{"formula": "AlGeO10Ru2Sr2", "sg": "P2/c", "case": "(100) face", "xc": "r²SCAN", "vacuum work function [eV]": 5.13}
{"formula": "Mn-Ni compound Mn2Ni", "sg": "Pnma", "case": "(001) face", "xc": "r²SCAN", "vacuum work function [eV]": 3.56}